Simulation summary

Compound & Space group & Case & Functional & Computed band gap [eV] \\
\hline
NiSe2 & C2/m & +1.2% biaxial strain in the (001) plane & r2SCAN & 0.00 \\
Sn₂AuCuCa & P1̄, triclinic & - & r2SCAN & 0.00 \\
CSe₂ & Pbcn, orthorhombic & - & DD-RSH-CAM & 3.83 \\
CdZnO2 & P3m1 & +1% uniaxial strain along [1-100], other dimensions held & HSE06 & 1.30 \\